tetragonal TaVSe₅ (No. 107)
functional: r2SCAN
magnetization M: 0.1 Bohr magnetons per atom

orthorhombic CoPtGeSi (No. 25)
functional: MS2
magnetization M: 0.2 Bohr magnetons per atom

FeTaO4 (P2/c)
functional: LDA+U
magnetization M: 0.8 Bohr magnetons per atom

CoFe (P2/c)
functional: LDA
magnetization M: 2.0 Bohr magnetons per atom
measured: CoFe (ordered CsCl type, Pm-3m): saturation moment per atom 2.5 μB (298 K, atomically ordered, approximate value)

cubic Cu₂CoGa (No. 225)
functional: SCAN
magnetization M: 0.4 Bohr magnetons per atom

tetragonal Cs₆CoZnCl₁₀ (No. 121), at a pressure of 1.5 GPa
functional: PBEsol
magnetization M: 0.2 Bohr magnetons per atom

trigonal CoNiCu (No. 156), -1% uniaxial strain parallel to [11̄00]
functional: PBEsol
magnetization M: 0.7 Bohr magnetons per atom

MnNiSe2 (P-3m1), at 2.5 GPa
functional: HSE03
magnetization M: 0.8 Bohr magnetons per atom